compound, space group, case, method, remark, result
AuAg3Se2, No. 155, -, DFT (r2SCAN), -, static dielectric constant 18.6
CdCu2SiTeSe3, No. 8, -, DFT (r2SCAN), -, gravimetric heat capacity at constant volume (298 K) 0.297 kJ/(kg K)
AlGaCoO4, No. 91, evaluated at temperature T = 300 K, r2SCAN+U, -, lattice contribution to the thermal conductivity along a within one grain of size 100 nm 7.9 W m-1 K-1; κ_L along b in a single 100 nm grain 7.9 W m-1 K-1; grain-interior phonon thermal conductivity parallel to c at 100 nm grain size 8.9 W m-1 K-1
PNF2, No. 36, "N 1s XPS peak, reference: TiN, in space group 225", DFT (r2SCAN), -, binding energy below the valence band edge 396.14 eV; ΔBE -1.03 eV; initial-state CLS -3.89 eV; screening contribution to the core-level shift 2.85 eV
LiSr3SbO6, R-3c, holes, HSE06 with spin–orbit coupling, -, "S (300 K, doping 1e+18 cm⁻³) 692 μV K⁻¹; S (300 K, doping 1e+19 cm⁻³) 494 μV K⁻¹; S (300 K, doping 1e+20 cm⁻³) 298 μV K⁻¹; S (300 K, doping 1e+21 cm⁻³) 120 μV K⁻¹"
RuMgO4, No. 14, evaluated at temperature T = 300 K, DFT (r2SCAN), -, lattice contribution to the thermal conductivity along a within one grain of size 100 nm 4.8 W m-1 K-1; κ_L along b in a single 100 nm grain 6.9 W m-1 K-1; grain-interior phonon thermal conductivity parallel to c at 100 nm grain size 8.8 W m-1 K-1
CdHgS2, No. 122, -, r2SCAN+rVV10 and r2SCAN, -, "maximum thickness-shear-mode (TSM) coupling coefficient k² 8.8 %; maximum e_31,f 0.62 C/m2; maximum piezoelectric energy-harvesting figure of merit (FOM) 2.9 GPa"
GaGeAsSe, No. 156, evaluated at temperature T = 300 K, r2SCAN+rVV10, -, median free path ℓ of the phonons that carry heat 98 nm; median phonon group velocity (heat-carrying modes) 2.2 km/s; median τ of heat-carrying phonons 41 ps
CsGaS2-mC16, C2/c, at 300 K, r2SCAN+rVV10, -, frequency at 50% cumulative lattice thermal conductivity for 100 nm grains 120 cm-1; frequency at 90% cumulative lattice thermal conductivity for 100 nm grains 219 cm-1
ZrTe5, No. 63, evaluated at temperature T = 600 K, r2SCAN+rVV10, -, median free path ℓ of the phonons that carry heat 8.7 nm; median phonon group velocity (heat-carrying modes) 1.6 km/s; median τ of heat-carrying phonons 5.5 ps
Bi2Sb2Te3Se3, No. 160, -, r2SCAN with spin–orbit coupling, "The undoped crystal's own electrons and holes change the coefficient by 10 μV/K or more up to 10¹⁹ per cm³ at 300 K, up to 10²⁰ at 600 K and up to 10²⁰ at 900 K, and the second set's often at heavier doping and lower temperature too. Those values hang on the gap, and on giving electrons and holes the same relaxation time. r2SCAN usually makes a gap too narrow. HSE06 gives these bands a gap of 0.06 eV", n_i at 300 K 1.2e+18 cm⁻³; n_i at 600 K 1.3e+19 cm⁻³; n_i at 900 K 3.8e+19 cm⁻³
cubic MnCsF3, No. 221, -, r2SCAN+U, -, formation energy from the elements -3.02 eV per atom